Simulation summary

Compound	Case	Functional	Remark	φ (uncoated substrate) [eV]
bare Ir(111)	ordered monolayer of the carboxylic acid C13H26O2 (R-COOH → RCOO* + ½ H2, R = dodecyl), 5.24 molecules per nm², 1 per cell	optB88-vdW on rev-vdW-DF2 geometries	not checked against measurements; noisy by about 0.05 eV	5.77
bare (111)-oriented aluminum surface	ordered monolayer of the thiol C7H8S (R-SH → RS* + ½ H2, R = benzyl), 4.84 molecules per square nanometre, with 2 in the computational cell	rev-vdW-DF2	not checked against measurements	4.27
bare (110)-oriented tantalum surface	ordered monolayer of C6H6O (R-OH → RO* + ½ H2, R = phenyl), 4.35 molecules per square nanometre, with 2 in the computational cell	r2SCAN+rVV10 on rev-vdW-DF2 geometries	not checked against measurements	4.99